Calculated properties

compound  symmetry  theory  ΔEf [eV/atom]
BiCeBa2O6  P-1  DFT-r2SCAN  -2.7
Sr19O18(O2)  P4/nnc  DFT-r2SCAN  -2.8
Sr3Pu2O7  Cmc21  r2SCAN+rVV10  -3.3
Co2Fe  P4/mmm  DFT-r2SCAN  -0.1